Simulation summary

Task: estimate the DFT (r2SCAN) result for C at the coincidence interface of Mo(110) with N-terminated WC-type TaN(0001) (most stable site, one solute atom per 1.05 nm², matched at 15:14 surface cells, rotated by 0.4°, TaN strained by 1.4% and -0.7%) (remark: an idealized interface, with no sites tried inside the TaN).
Answer: shortest C-Mo distance from the solute 2.06 Å, Bader charge of the C solute -1.57 e and Voronoi volume of the C solute 9.3 Å³